Computed values

Compound, System, Method, Remark, Result
"free-standing Hf0.5Zr0.5O2 slab (parent phase: monoclinic P21/c, orientation: (-101), cation layers: 8)", "alternating Hf and Zr planes, 3 O replaced by NH per 35 Å² cell on each surface", HSE06 on r2SCAN+rVV10 geometries, not checked against measurements; sensitive to the arrangement of H, "absolute electrostatic potential energy difference between the vacuum regions on either side of the slab 0.01 eV; ionisation energy change ΔIE from the bare film (bulk band-edge reference, two-face average) -1.27 eV"
reaction Mo(CH2CHCH2)Cp(CO)2* → MoCp(CO)2* + CH2CHCH2* on Mo(321), -, RPBE//rev-vdW-DF2, "the barrier may be far too high, as the path may not begin at the reactant's lowest pose; no saddle was found on the path", "E_max(proposed path) − E(adsorbed reactant) 0.26 eV; apparent activation energy along the proposed path, relative to the reactant in the gas phase -2.09 eV"
"bare NiSi(010), in the setting Pnma, whose b is the shortest axis", "surface Ni atom (bonded to 5 Si, and to Cl of the adsorbate; level with the adsorbate-free surface's top heavy atom) beside reacted SnCl4 (split into Cl2Sn (on Ni and Si) and 2 × Cl (on Si)), coverage 0.89 per nm²", r2SCAN ΔSCF on r2SCAN+rVV10 geometries, "its lab check passed, but had no case like this; the thin slab distorts; the surface is metastable, as it has a lower form; other products may be lower", "XPS chemical shift of Ni 2p3/2 from the substrate component -1.21 eV; initial-state contribution to the Ni 2p3/2 core-level shift relative to the substrate peak -0.94 eV; Ni 2p3/2 XPS shift due to final-state effects, measured from the substrate's own peak -0.27 eV"
"SiMe2Cl2 adsorbed on bare Si(100), with buckled dimers (p(2×2))", 0.85 intact molecules per nm², HSE06-D3//r2SCAN+rVV10, "the same calculation in r2SCAN+rVV10 missed its lab check; at best metastable, as a reacted form is lower in r2SCAN+rVV10", binding energy to the surface (negative if bound) -0.76 eV
neutral Be atom interacting with a neutral I atom in vacuum, "lowest electronic state found, relative to the separated-atom limit", scalar-relativistic LDA, not checked against measurements, interaction potential at an internuclear distance of 1.6 Å 0.937 eV; interaction potential at an internuclear distance of 1.8 Å -2.050 eV; interaction potential at an internuclear distance of 2 Å -3.151 eV
"bare Ru(0001) versus methylated amorphous SiO2 (a model of SiOCH), with 2.8 Si-CH3 and 1.4 OH per nm²", "initial uptake of RuO4 after the inhibitor butyl(dimethylamino)dimethylsilane (100 Pa; a full layer wherever it stays), precursor at 10 Pa", transition-state theory on r2SCAN+rVV10 (no better than guessing on published processes), "this method missed its lab check on sticking probabilities; first steps on ideal surfaces, not a film's selectivity; one patch of a glass that a learned potential made; the slab may have a lower form; this approach missed its lab check on selectivity; uptake on Ru(0001) may be too high; uptake on SiOCH may be too low", log10 of the uptake selectivity for Ru(0001) over SiOCH (ratio of rates) at 150 °C 9.7; log10 of the uptake selectivity for Ru(0001) over SiOCH (ratio of rates) at 250 °C 8.4; log10 of the uptake selectivity for Ru(0001) over SiOCH (ratio of rates) at 350 °C 7.8
low-density amorphous structure of InGaZnO4 at 5.24 grams per cubic centimetre, "Zn atom (bonded to 4 O; 3.65 Å from the defect) at interstitial H (charge -1; as H on metal; nearest metals Zn at 1.7 Å, Zn at 1.8 Å, Ga at 3.3 Å, In at 3.5 Å and In at 3.6 Å)", HSE06 on r2SCAN geometries, such values missed their lab check; a learned potential made the glass; usually not the lowest form at this charge; includes a lasting rearrangement of the glass, ⁶⁷Zn NMR quadrupolar coupling parameter C_Q 29.8 MHz
a free-standing (010) film of 6 cation layers cut from polar orthorhombic (Pmn21) HfO2, "indexed on a 3.4 × 5.1 × 3.8 Å cell, bare", LDA on r2SCAN+rVV10 geometries, not checked against measurements, "surface formation energy (mean of both faces) 1.3 J/m2; relative energy with the bulk monoclinic (P21/c) phase set to zero 444.7 meV per cation; relative energy of the parent bulk polymorph, referenced to bulk monoclinic P21/c 101.0 meV per cation; absolute electrostatic potential energy difference between the vacuum regions on either side of the slab 0.00 eV"
the gas-phase dissociative ionization e⁻ + AsOI → AsI + O⁺ + 2 e⁻, -, ωB97M-V//ωB97X-D3(BJ), not checked against measurements, thermodynamic threshold (T = 0 K) 18.70 eV
N_O defect in a-In-Ga-Zn-O with a cation ratio of In:Ga:Zn = 10:1:1, "O site with d(O–Ga) = 1.87 Å and d(O–In) = 2.19, 2.31 Å in the defect-free cell", HSE06 (relaxed in HSE06), "a learned potential made the glass; not checked against measurements, and a related check on crystals missed; one site in one model", E_CBM - E(+1/0) 0.69 eV; E_CBM - E(0/−1) 0.10 eV; E(+1/−1) - E_VBM 1.74 eV; E(+1/0) - E_VBM 1.45 eV; E(0/−1) - E_VBM 2.04 eV
Mo at the Σ5 (310)[001] symmetric tilt grain boundary in fcc Rh, "substituting for Rh 2.9 Å from the boundary plane, one solute atom per 0.91 nm²", r2SCAN, this method missed its lab check, segregation energy from substitutional solution in bulk rhodium (negative when the solute is bound) 0.05 eV
"amorphous mixed oxide of indium, gallium and zinc in the atomic proportions 3:1:1", "H atom (neighbours In at 1.80 Å (which has 5 O), In at 2.17 Å (5 O); nearest O at 2.46 and 2.72 Å) at interstitial H (charge -1; as H on metal; nearest metals In at 1.8 Å, In at 2.2 Å, Ga at 2.9 Å, In at 3.0 Å and Zn at 3.7 Å)", LAK on r2SCAN geometries, "such values missed their lab check, which had only other elements; a learned potential made the glass; usually not the lowest form at this charge; includes a lasting rearrangement of the glass", C_Q (e²qQ/h) of ²H 0.045 MHz; η (EFG) 0.37